Compound & Symmetry & Method & Result \\
\hline
ZrTi2Ni4As4 & Pm & r²SCAN & modulus of elasticity in shear 69.0 GPa; E-modulus 179 GPa; transverse contraction ratio 0.30; ρ 7.21 g cm⁻³; bulk modulus 148 GPa; A_U 0.10 \\
Ti₄GeSbN₂ & P6̄m2 & r²SCAN & mean Bader basin volume V_Bader of Ti 9.6 Å^3; mean Bader basin volume V_Bader of Ge 22.2 Å^3; mean Bader basin volume V_Bader of Sb 24.9 Å^3; mean Bader basin volume V_Bader of N 12.0 Å^3 \\
Ti₂MnRh₂CuAl₂ & P4̄m2 & r²SCAN & modulus of elasticity in shear 101 GPa; E-modulus 258 GPa; transverse contraction ratio 0.28; ρ 7.30 g cm⁻³; bulk modulus 193 GPa; A_U 0.14 \\
Sc6Ir5 & Immm & r²SCAN & NN Sc–Ir separation 2.75 Å \\